crystal & space group & system & theory & remark & result \\
\hline
wurtzite GaN & - & Si at the N position (Si$_\text{N}$), charge -1, atom: N with 4 Ga at 1.91 to 1.97 Å, 3.3 Å from the defect & PBEsol ΔSCF on r2SCAN geometries & such values missed their lab check & N 1s core-level shift (CLS) referenced to the ideal bulk crystal -0.55 eV \\
Al$_{2}$O$_{3}$ film on the Al$_{0.25}$Ga$_{0.75}$N(0001) substrate & - & N atom (bonded to 2 Al at 1.90 to 1.92 Å and 2 Ga at 1.96 to 1.97 Å; 6.1 Å into the Al0.25Ga0.75N from the interface at the N face (000-1) of Al0.25Ga0.75N) in a stack & r2SCAN ΔSCF on HSE06 geometries & atoms' shifts narrowly missed their lab check; one small model of the interface; the glass has partly ordered & ΔBE(N 1s) vs. the Al$_{0.25}$Ga$_{0.75}$N interior mean 0.00 eV \\
β-Si$_{3}$N$_{4}$ & P6$_{3}$/m & C–vacancy complex (C$_\text{Si}$–V$_\text{N}$), charge -1, on the N site with 3 Si at 1.73 to 1.74 Å, atom: N with 1 C at 1.55 Å and 2 Si at 1.72 to 1.73 Å, 1.6 Å from the defect & PBEsol ΔSCF on r2SCAN geometries & such values missed their lab check & N 1s binding energy shift with respect to the corresponding site in the pristine bulk -0.48 eV; N 1s XPS chemical shift vs. the mean of all nitrogen sites in the defect-free crystal -0.77 eV \\
SiO$_{2}$ with an underlying Si$_{3}$N$_{4}$ layer & - & N atom (bonded to 4 Si at 1.79 to 2.03 Å; 4.6 Å from the defect's centre; 3.0 Å into the amorphous Si3N4 from the interface) at an O vacancy (charge +2; 0.4 Å into the amorphous Si3N4 from the interface) in a stack & r2SCAN ΔSCF on HSE06 geometries & atoms' shifts narrowly missed their lab check; one small model of the interface & N 1s core-level shift relative to the same atom in the defect-free structure 1.91 eV \\